Calculated properties

r2SCAN predicts that yttrium oxysulfate (Y2O2(SO4)) in I-42m has a hole effective mass mh* in the (001) plane of 2.1 mₑ and a hole mass parallel to the c-axis of 43 mₑ.
r2SCAN gives LaMgPt2Al in I-4m2 a R at λ = 450 nm of 36 %, a R at λ = 550 nm of 56 %, a R at λ = 633 nm of 63 % and a R at λ = 650 nm of 64 %.
r2SCAN gives Sc4SnSbN in Cmcm a cell volume per atom of 20.3 Å³/atom.
r2SCAN predicts that Li5Tl2 in R-3m has a DOS at EF with SOC of 0.33 per eV per atom.
r2SCAN predicts that Y5Ru4Ga in P4/mmm has a formation enthalpy of -0.39 eV atom⁻¹.
HSE06 predicts that NaAgZrCl6 in P-31c has a calculated smallest direct band-gap energy Eg,dir of 3.92 eV and a calculated band-gap energy (incl. SOC) of 3.81 eV.
r2SCAN gives jadarite (NaLiHSiB3O8) a linear pressure coefficient of Eg of 100 meV/GPa, a calculated bandgap volume deformation potential αV of -5.70 eV, a calculated derivative of the smallest direct gap with respect to ln V of -5.70 eV and an incompressibility K of 56.9 GPa.
r2SCAN predicts that Mg5Pd6Ga in Immm has a volume-specific absorption cross-section σ_abs/V of a small sphere in H₂O (400–700 nm) of 35 μm²/μm³ and a volume-specific absorption cross-section σ_abs/V of a small sphere in H₂O (700–1350 nm) of 2.6 μm²/μm³.
r2SCAN gives YScAl6 in P-6m2 an average QTAIM charge of Y of 1.33 e, an average QTAIM charge of Sc of 1.38 e and an average QTAIM charge of Al of -0.45 e.
r²SCAN+rVV10 predicts that Cs4UNp3Se8 in R-3m has a U-projected spin moment magnitude from a calculation with spin-orbit coupling of 2.46 μB, a Np-projected spin moment magnitude from a calculation with spin-orbit coupling of 3.62 μB and a net spin magnetic moment including spin–orbit interaction of 14.49 μB per formula unit.
r2SCAN gives CoInNbS3 in P21/m an occupation n_3d per Co atom of 7.7, an occupied Co 3d band centre relative to EF of -2.43 eV, an occupation n_5s per In atom of 1.7, an occupied In 5s band centre relative to EF of -3.80 eV, an occupation n_5p per In atom of 1.0 and an occupation n_4d per Nb atom of 4.0.
r2SCAN predicts that indium(I) tetrafluoroborate (InBF4) in Pnma has an average Bader volume per In atom of 28.2 Å3, an average Bader volume per B atom of 1.0 Å3 and an average Bader volume per F atom of 15.6 Å3.